Computed values

Task: estimate the ωB97X-D3(BJ) result for gaseous Ru(EtCp)Me(CO)⁺ (doublet, cation of: carbonyl(ethylcyclopentadienyl)(methyl)ruthenium).
Answer: CH3 spin population (Hirshfeld) 0.08 and Hirshfeld spin population of the CO ligand 0.04

Task: estimate the RPBE on rescaled r2SCAN geometries result for interstitial C (C(i)) diffusion in TiSi (No. 62) (remark: not checked against measurements; reaching this path from the most stable site may cost more).
Answer: diffusion barrier along [010] without ZPE correction 1.42 eV and diffusion barrier along [010] with r2SCAN zero-point correction 1.41 eV

Task: estimate the r2SCAN+rVV10 result for polar orthorhombic (Pca21) ZrO2 with Er on 6.25% of the cation sites and compensating vacancies on 1.56% of the O sites (single-domain (001) epitaxial film at -2% in-plane biaxial strain, single Zr30Er2O63 SQS, 1 ∥ long axis, 3 ∥ polarization defined relative to the fluorite phase) (remark: not checked against measurements; functionals disagree widely).
Answer: clamped-film piezoelectric coefficient d33,f along the film normal -2.30 pm/V

Task: estimate the r2SCAN molecular dynamics result for one impact of a neutral 14.3 eV Xe atom on bare Pt(111) surface (approach at 45° from perpendicular, extrapolated incoming path passing two first-layer Pt atoms at 0.92 and 1.05 Å, target temperature 0 K, depth increasing inward from the highest host atom) (remark: one trajectory, not a mean).
Answer: ΔE_pot(t = 289 fs) 3.98 eV